First-principles data

compound	case	method	remark	Cu 2p3/2 BE (vs. EF, one-point calibration to experiment) [eV]	Cu 2p3/2 binding energy shift relative to the substrate peak [eV]	initial-state term of ΔEB(Cu 2p3/2) relative to the substrate line [eV]	final-state component of the Cu 2p3/2 CLS (referenced to the substrate line) [eV]
bare Cu(111) surface	surface Cu atom (bonded to 9 Cu, and to Si of the adsorbate; 0.1 Å above the adsorbate-free surface's top heavy atom) beside the adsorbed product of the step SiH2* → SiH* + H* (earlier: SiH4 dissociates at its bond to H, then the fragment gives H to the face), surface coverage 1.14 nm⁻²	r2SCAN ΔSCF on r2SCAN+rVV10 geometries	its lab check passed, but had no case like this; the product may have lower forms	932.69	-0.11	-0.10	-0.01